In4GaP4Sb (Cm), substitutional selenium on the phosphorus site (site 2 of 4), 1/12 substitution / r²SCAN / substitutional energy 0.29 eV
BaGa2Ge2 (I4/mmm), (100) surface, 13.4 Å film / WC (remark: doubtful: it includes the strain energy of another functional's geometry) / surface energy 0.58 J/m^2
tantalum niobium silicide TaNb4Si3 (I4/mcm), (100)-oriented surface, 10.0 Å slab / BEEF-vdW / work function φ 4.46 eV
BaTeI (Immm) / GGA-PBEsol / directionally averaged hole effective mass (harmonic mean) 1.247 m_e